Calculated properties

| Crystal | Symmetry | Theory | Electronic density of states near the Fermi level (within about 0.4 eV) [states/eV per atom] |
|---|---|---|---|
| tetragonal Pd₄La₂Sb₃As | P-4m2, tetragonal | HISS | 0.285 |